Crystal	Space group	System	Functional	Remark	Result
wurtzite AlN	P63mc	Ge on Al's site, charge 0, spin 1/2, about Cs symmetry, nucleus: Ge with 4 N at 1.97 to 2.00 Å, part of the defect and with the most spin	DD-PBE0 on HSE06 geometries	this charge is never the stable one	quadrupole coupling eQVzz/h of ⁷³Ge 17.1 MHz; net spin on the atom (in its Voronoi cell) 0.272 electrons
lone V atom on a substrate-free pristine 1H-MoS₂ single layer	-	-	rev-vdW-DF2 on r2SCAN+rVV10 geometries	the same calculation in r2SCAN+rVV10 missed its lab check	binding energy (at its deepest site, against the free atom, positive if bound) 2.66 eV; energy relative to the free atom (at the transition state for passing through) -0.52 eV
silicon	Fd3̄m	decohesion at a (111) layer of interstitial hydrogen atoms, 15.61 H atoms/nm² (2 per primitive in-plane cell), charge-neutral supercell, cleaved between atomic layers 2.36 Å apart	DFT (r2SCAN)	the guests by themselves already part the crystal	rigid separation energy (at a rigid opening of 2.2 Å) 0.003 J/m²; rigid separation energy (rigidly separated, far apart) 0.005 J/m²
(0001)-oriented 4H-SiC whose topmost Si atoms each carry one OH	-	reaction O-H* + Hf(NMe2)4 → O-Hf(NMe2)3* + HNMe2 (with further changes of bonds; Hf(NMe2)4 = tetrakis(dimethylamido)hafnium), 0.98 nm² surface unit cell	HSE06-D3(BJ)//r2SCAN+rVV10	not checked against measurements; includes a surface proton's move; on the hexagonally stacked one of this polytype's two terraces; other bonds change too	reaction energy (from the separated reactants to the adsorbed products) -1.29 eV; reaction energy (from the separated reactants to the separated products) -1.21 eV; desorption energy of the gaseous product 0.07 eV
step in which adsorbed Al(C₂H₅)₃Cl and adsorbed RuCl₃ react to give adsorbed Al(C₂H₅)₂Cl and adsorbed Ru(C₂H₅)Cl₃ on Al-terminated RuAl(100)	-	-	harmonic transition-state theory on rev-vdW-DF2	this method missed its lab check on barriers; close to its periodic image, so may depend on the cell's size; the barrier may be far too high, as the path may not begin at the reactant's lowest pose; only an estimate, as no saddle converged	log10 of the backward rate constant in s⁻¹ (300 °C, per site at unit coverages) -3.9
Al2O3 on In-terminated InP(001)	-	mean line of the regular In atoms inside the InP in a stack	HSE06 ΔSCF	one small model of the interface	difference of the In 3d binding energy from that of gaseous InCl3 (the solid's counted from the valence band maximum of InP, and the gas's from the vacuum level) -9.76 eV
otherwise clean Si(001)-2×1, with its top two layers of Ge	-	reaction Cl* + H* → HCl(g) (recombinative desorption) at the two atoms of one dimer (Ge-Cl and Ge-H), surface cell area 2.36 nm²	HSE06-D3(BJ)//r2SCAN+rVV10	not checked against measurements	reaction energy (to the separated products) 1.87 eV; reaction energy (to the adsorbed products, before desorption) 1.53 eV; desorption energy of the gaseous product 0.34 eV
amorphous InGaZnO₄ generated with a cooling rate of 270 K/ps	-	O atom (of those within 4 Å) whose 1s level changes most at an O vacancy holding one H (charge +1)	HSE06 on r2SCAN geometries	such values missed their lab check; a learned potential made the glass; some sites include a lasting rearrangement of the glass	size of the quadrupole coupling C_Q of ¹⁷O (mean over 24 sites) 4.12 MHz; size of the quadrupole coupling C_Q of ¹⁷O (lowest of 24 sites) 0.92 MHz; size of the quadrupole coupling C_Q of ¹⁷O (highest of 24 sites) 7.10 MHz; scatter (1σ) of the size of the quadrupole coupling C_Q of ¹⁷O (over 24 sites) 1.71 MHz; size of the quadrupole coupling C_Q of ¹⁷O (mean over the 3 sites where it's bonded to 1 Ga and 2 Zn) 3.93 MHz; size of the quadrupole coupling C_Q of ¹⁷O (mean over the 3 sites where it's bonded to 2 In and 1 Ga) 6.07 MHz
an isolated pair of neutral C and Ag atoms	-	lowest electronic state found, spin-unrestricted	scalar-relativistic r2SCAN	-	net number of unpaired spins (0.15 Å apart) 1; net number of unpaired spins (0.2 Å apart) 3; net number of unpaired spins (0.25 Å apart) 3; net number of unpaired spins (0.3 Å apart) 3; net number of unpaired spins (0.35 Å apart) 3; net number of unpaired spins (0.4 Å apart) 3
(101)-oriented alpha-cristobalite SiO₂ with 4.9 Q3 Si-OH surface sites per nm²	-	band of the O-H stretch of OH bonded to Hf (the 3rd highest in wavenumber of 3 such; one mode per cell) at the reacting site before the step Hf-O-H* + SiH3(NiPr2) → Hf-O-SiH3* + HNiPr2 (earlier: HfCl4 binds at O-H and loses Cl as HCl, then H2O replaces the grafted group's Cl with OH, releasing HCl (three times)), 1.6 nm² supercell	rev-vdW-DF2	not checked against measurements	infrared intensity (per cell, field normal to the surface) 19 km/mol
first intermediate in the aqueous cleavage of the Si-Si bond of SiH(OSiH3)2-SiH3 (a cluster model of silicon's native oxide) by F⁻	-	3 further explicit waters, etchant at 1 mol/L, associative path; at this point: adduct	ωB97M-V/SMD//B3LYP-D4	-	Si-Si Wiberg bond order (bond to the leaving group) 0.90; intrinsic atomic orbital charge on the central Si 1.25 e; intrinsic atomic orbital charge on the leaving Si 0.28 e; Si-F Wiberg bond order (new bond) 0.38
the reaction Cu(CH3C(O)CHC(CH2)O)* → Cu* + CH3C(O)CHC(CH2)O* on Cu(111)	-	-	r2SCAN+rVV10//rev-vdW-DF2	this method puts whole depositions too far uphill	reaction energy (each species adsorbed separately) 0.40 eV